Relaxed structures from a DFT study of Ga on Al's site next to Ge on Al's site in Al2O3 (R-3c)

They can include metastable forms, forms that only their symmetry keeps from distorting, and reference structures, such as a clean host or a free molecule. Many lattices were held, and may come from another functional. Learned potentials proposed many of the starting structures, and made any amorphous part.

A supercell with the defect (74 Al, 1 Ga, 1 Ge and 114 O atoms, charge +1), relaxed in r2SCAN:
190
Lattice="4.7596 10.9917 -4.3321 7.1393 -9.6178 -4.3321 -11.8989 -1.374 -4.3321" pbc="T T T"
Al -0.005 -0.005 -11.074
Al -0.001 -2.748 -10.59
Al -2.373 1.377 -10.587
Al 2.352 1.377 -10.608
O 4.026 -1.251 -9.752
O 6.208 -0.003 -9.751
O 1.653 2.869 -9.752
O -3.109 -5.385 -9.741
O -0.922 -4.122 -9.745
O -3.11 -2.86 -9.746
O 1.65 -2.859 -9.748
O -0.725 -1.262 -9.748
O -3.288 -0.007 -9.75
O 1.459 0.005 -9.749
O -0.726 1.263 -9.75
O 4.02 1.275 -9.74
O -3.099 2.863 -9.745
O -0.916 4.125 -9.746
O -3.108 5.384 -9.744
Al -4.761 -5.496 -8.906
Al 0.001 -5.494 -8.914
Al -2.374 -1.379 -8.905
Al 2.368 -1.375 -8.907
Al 7.145 -1.378 -8.906
Al -0.006 2.745 -8.906
Ge 4.76 2.747 -8.884
Al -4.738 2.768 -8.889
Al -2.379 6.869 -8.906
Al -4.765 -8.244 -8.428
Al -2.38 -4.123 -8.421
Al 2.382 -4.116 -8.428
Al 4.758 -0.053 -8.425
Al -4.745 -0.003 -8.409
Al -0.005 0 -8.425
Al 9.522 -0.004 -8.425
Al -2.372 4.126 -8.42
Al 2.335 4.15 -8.425
Al -4.759 8.244 -8.421
O -3.84 -9.617 -7.584
O -6.413 -8.356 -7.583
O -1.649 -8.352 -7.577
O -4.036 -6.76 -7.585
O 0.731 -6.761 -7.576
O -6.216 -5.496 -7.579
O -1.454 -5.502 -7.574
O 3.303 -5.49 -7.585
O -4.028 -4.236 -7.578
O 0.731 -4.232 -7.584
O 5.487 -4.234 -7.579
O -6.409 -2.64 -7.581
O -1.65 -2.638 -7.581
O 3.11 -2.634 -7.583
O 7.867 -2.636 -7.58
O -3.837 -1.377 -7.581
O 0.922 -1.372 -7.584
O 5.683 -1.384 -7.578
O 10.442 -1.373 -7.58
O -6.411 -0.109 -7.59
O -1.651 -0.112 -7.58
O 3.111 -0.111 -7.585
O 7.868 -0.114 -7.586
O -4.024 1.488 -7.571
O 0.726 1.486 -7.586
O 5.498 1.464 -7.613
O 10.246 1.485 -7.585
O -6.219 2.746 -7.59
O -1.457 2.749 -7.579
O 8.06 2.749 -7.586
O 3.278 2.75 -7.614
O -4.028 4.014 -7.581
O 0.719 4.014 -7.578
O 5.502 4.03 -7.614
O -6.408 5.61 -7.582
O -1.651 5.609 -7.579
O 3.108 5.605 -7.585
O -3.837 6.873 -7.577
O 0.924 6.867 -7.583
O -6.41 8.134 -7.582
O -1.647 8.128 -7.585
O -4.028 9.736 -7.574
Al -2.398 -6.871 -6.763
Al 2.388 -6.854 -6.763
Al -2.37 9.602 -6.763
Al -7.132 -6.868 -6.733
Al -4.758 -2.75 -6.739
Al 4.757 -2.756 -6.733
Al -0.001 -2.742 -6.742
Al 9.517 -2.744 -6.736
Al -7.139 1.374 -6.739
Al -2.375 1.374 -6.736
Al 2.357 1.35 -6.735
Al 7.172 1.366 -6.735
Al -4.759 5.498 -6.739
Al -0.006 5.502 -6.733
Al 4.75 5.528 -6.735
Al 2.391 -9.644 -6.276
Al -4.761 -5.492 -6.259
Al 0.017 -5.473 -6.276
Al 4.763 -5.497 -6.259
Al -7.143 -1.376 -6.252
Al -2.379 -1.373 -6.257
Al 2.379 -1.381 -6.255
Al 7.139 -1.379 -6.255
Al -4.756 2.746 -6.252
Al -9.519 2.752 -6.252
Al -0.004 2.75 -6.255
Al -2.383 6.867 -6.259
Al 2.373 6.874 -6.255
Al 7.143 6.872 -6.255
Ga 4.76 2.748 -6.121
O 4.026 -9.73 -5.417
O 1.646 -8.148 -5.408
O 6.411 -8.133 -5.416
O -0.906 -6.867 -5.408
O 3.83 -6.879 -5.42
O -3.097 -5.609 -5.42
O 1.658 -5.613 -5.419
O 6.408 -5.609 -5.414
O -5.486 -4.011 -5.415
O -0.725 -4.014 -5.417
O 4.03 -4.018 -5.414
O 1.457 -2.751 -5.418
O -8.061 -2.747 -5.409
O -3.301 -2.747 -5.416
O 6.217 -2.749 -5.412
O -10.248 -1.486 -5.412
O -5.49 -1.484 -5.417
O -0.73 -1.488 -5.416
O 4.029 -1.496 -5.413
O -7.868 0.113 -5.415
O -3.108 0.111 -5.413
O 1.639 0.103 -5.418
O 6.405 0.119 -5.427
O 3.801 1.309 -5.399
O -10.44 1.375 -5.417
O -5.683 1.374 -5.414
O -0.921 1.376 -5.414
O -7.867 2.636 -5.415
O -3.109 2.637 -5.409
O 1.661 2.638 -5.428
O 6.485 2.637 -5.399
O -5.488 4.232 -5.417
O -0.73 4.235 -5.412
O 3.993 4.298 -5.399
O -3.302 5.498 -5.415
O 1.45 5.502 -5.413
O 6.213 5.487 -5.427
O -0.735 6.762 -5.414
O 4.03 6.773 -5.418
O 1.649 8.357 -5.417
O 6.412 8.354 -5.414
O 3.836 9.621 -5.416
Al 4.766 -8.253 -4.575
Al -2.375 -4.112 -4.575
Al 2.38 -4.115 -4.574
Al -9.521 0 -4.582
Al -4.759 -0.001 -4.582
Al -0.007 -0.003 -4.574
Al 4.766 -0.029 -4.557
Al -2.379 4.123 -4.574
Al 2.352 4.131 -4.557
Al 4.761 8.252 -4.574
Al 2.427 -6.845 -4.093
Al -4.756 -2.753 -4.096
Al 4.759 -2.757 -4.087
Al 0.002 -2.744 -4.093
Al -7.139 1.374 -4.096
Al -2.381 1.375 -4.089
Al 2.371 1.363 -4.077
Al -0.008 5.5 -4.087
Al 4.754 5.509 -4.077
O 0.924 -4.12 -3.254
O -1.649 -2.861 -3.252
O -4.03 -1.265 -3.251
O -1.46 0 -3.25
O 3.111 2.858 -3.258
O 3.117 -5.378 -3.246
O 3.109 -2.861 -3.248
O 0.728 -1.262 -3.248
O -6.221 0 -3.244
O 3.301 -0.007 -3.239
O -4.038 1.262 -3.243
O 0.726 1.263 -3.249
O -1.654 2.859 -3.245
O 0.918 4.122 -3.249
O 3.103 5.389 -3.239
Al -2.373 -1.376 -2.41
Al 2.378 -1.378 -2.403
Al -0.003 2.747 -2.407
Al 0.001 -0.001 -1.925
